Calculated properties

Sc₂GaAlN₄ in I-4, Pb substituting for Sc (site 2 of 2), doped with 25% lead
functional: PBE
remark: doubtful
net spin magnetisation per cell: 0.180 μ_B
largest on-site spin moment: 0.032 μ_B

SrSnNCl in R3m, Tl substituting for Sr, doped with 14.3% thallium
functional: PBEsol+D3
net spin magnetisation per cell: 0.969 μ_B
largest on-site spin moment: 0.124 μ_B